First-principles data

Calculations on intermetallic Y₃Mg₃Ir₂Cu in P-62m with r²SCAN yield a Vzz at the Y nucleus of 5.27 ×10²¹ V/m², a (Vxx − Vyy)/Vzz at the Y site of 0.58, a Vzz at the Mg nucleus of -0.63 ×10²¹ V/m², a (Vxx − Vyy)/Vzz at the Mg site of 0.31, an unsigned quadrupole coupling constant (QCC) of Mg of 3.05 MHz and a highest Mg NQR frequency of 0.899 MHz.